Simulation summary

Task: estimate the r2SCAN+rVV10 result for pentahydrite (MgSO$_4$·5H$_2$O).
Answer: bulk modulus K 41 GPa

Q: What does DFT-r2SCAN give for the Ni-Au-Al compound Ni$_2$AuAl$_2$ in P4/mbm, No. 127?
A: The bulk modulus K is 167 GPa.

Task: estimate the r2SCAN+rVV10 result for LiTi3Se6 in P-3m1.
Answer: bulk modulus K 39 GPa

Task: estimate the DFT-r2SCAN result for Zr2SnGeTe2 in P-4m2.
Answer: bulk modulus K 91 GPa

Task: estimate the DFT-r2SCAN result for yttrium rhodium boride (YRh$_3$B$_2$) in P6/mmm, No. 191.
Answer: bulk modulus K 225 GPa

Q: What does r2SCAN+U give for lanthanum molybdenum oxide (La$_2$MoO$_5$) in I4/m, No. 87?
A: The bulk modulus K is 136 GPa.

Task: estimate the DFT-r2SCAN result for Rb$_2$GeB$_4$O$_9$ in P2$_1$, No. 4.
Answer: bulk modulus K 40 GPa

Q: What does DFT-r2SCAN give for AgMgScF6 in P-31c?
A: The bulk modulus K is 52 GPa.

Q: What does r2SCAN+U give for MnTi3O8 in P63mc?
A: The bulk modulus K is 150 GPa.

Task: estimate the DFT-r2SCAN result for LaNi$_2$AsN in Cmcm, No. 63.
Answer: bulk modulus K 148 GPa

Task: estimate the r2SCAN+rVV10 result for La$_6$Sb$_3$AsP$_2$ in C2/m, No. 12.
Answer: bulk modulus K 66 GPa

Task: estimate the DFT-r2SCAN result for Li$_2$B$_{10}$H$_{10}$ in P6$_4$22, No. 181.
Answer: bulk modulus K 18 GPa

Q: What does DFT-r2SCAN give for ZnGa$_4$As$_4$S in R3m, No. 160?
A: The bulk modulus K is 73 GPa.

Q: What does r2SCAN+rVV10 give for strontium tin telluride (Sr$_3$SnTe$_4$) in P4/mmm, No. 123?
A: The bulk modulus K is 38 GPa.

Q: What does DFT-r2SCAN give for calcium palladium gold phosphide (Ca$_2$PdAuP$_2$) in P$\bar{6}$m2, No. 187?
A: The bulk modulus K is 83 GPa.

Q: What does r2SCAN+rVV10 give for gallium aluminum sulfide (GaAlS$_3$) in Cmc2$_1$, No. 36?
A: The bulk modulus K is 46 GPa.

Task: estimate the DFT-r2SCAN result for copper indium silicide (Cu$_5$InSi) in P4/mmm, No. 123.
Answer: bulk modulus K 128 GPa

Task: estimate the DFT-r2SCAN result for VW2Mo5 in I4/mmm.
Answer: bulk modulus K 277 GPa

Q: What does DFT-r2SCAN give for the La-Mg-Ga compound La$_2$Mg$_6$Ga$_3$ in P$\bar{6}$2m, No. 189?
A: The bulk modulus K is 48 GPa.

Task: estimate the DFT-r2SCAN result for lanthanum copper silicide (La$_3$Cu$_4$Si$_4$) in Immm, No. 71.
Answer: bulk modulus K 97 GPa

Q: What does DFT-r2SCAN give for the La-Ag-Zn-In compound La$_2$Ag$_3$Zn$_4$In in P$\bar{4}$m2, No. 115?
A: The bulk modulus K is 74 GPa.

Q: What does DFT-r2SCAN give for copper magnesium rhodium sulfide (Cu$_2$MgRh$_4$S$_8$) in R$\bar{3}$m, No. 166?
A: The bulk modulus K is 115 GPa.

Task: estimate the DFT-r2SCAN result for PtTi3N2 in P63/mmc.
Answer: bulk modulus K 246 GPa

Q: What does r2SCAN+rVV10 give for lithium thallium rhodium chloride (LiTl2RhCl6) in P-3m1, trigonal?
A: The bulk modulus K is 21 GPa.

Task: estimate the DFT-r2SCAN result for the Sc-Ag-Au-Al compound ScAgAuAl in F$\bar{4}$3m, No. 216.
Answer: bulk modulus K 118 GPa

Q: What does DFT-r2SCAN give for CuIn$_2$PS$_2$ in I$\bar{4}$m2, No. 119?
A: The bulk modulus K is 71 GPa.

Q: What does DFT-r2SCAN give for Sc2Zr3Fe2 in C2/m?
A: The bulk modulus K is 86 GPa.

Task: estimate the DFT-r2SCAN result for the Sc-Mg-Sn compound Sc$_4$Mg$_3$Sn in R$\bar{3}$m, No. 166.
Answer: bulk modulus K 59 GPa

Q: What does DFT-r2SCAN give for Zr$_3$PdPt$_2$Ga$_2$Al in Amm2, No. 38?
A: The bulk modulus K is 162 GPa.

Task: estimate the DFT-r2SCAN result for ZrSiAs$_2$ in Pm, No. 6.
Answer: bulk modulus K 108 GPa

Task: estimate the r2SCAN+U result for ZnScCrO4 in Imma.
Answer: bulk modulus K 178 GPa

Task: estimate the DFT-r2SCAN result for the Pr-Pd-In compound Pr$_2$Pd$_2$In in P4/mbm, No. 127.
Answer: bulk modulus K 81 GPa